Simulation summary

an interstitial Mo atom in organosilicate glass (SiCOH) with one methyl per three Si atoms (q = 0, ensemble mean over amorphous models, lowest-energy site in each) was studied in HSE06 on r2SCAN geometries (remark: not checked against measurements; the glass is a bond-switching model), where its solution energy relative to a free Mo atom equals -0.49 eV.